Calculated properties

Q: What does r²SCAN give for NaPb₈Sn₁₈HTe₂₇ (Cm) (no spin)?
A: The average volume per atom is 33.2 Å³ per atom.

Q: What does r²SCAN give for Hf5Cd2B8 (P-3m1)?
A: The average volume per atom is 12.2 Å³ per atom.

Q: What does r2SCAN+rVV10 give for the cesium bismuth oxide Cs₃BiO (Cm)?
A: The average volume per atom is 39.9 Å³ per atom.

Task: estimate the r2SCAN+U result for WSi2O6 (C2/c).
Answer: average volume per atom 12.0 Å³ per atom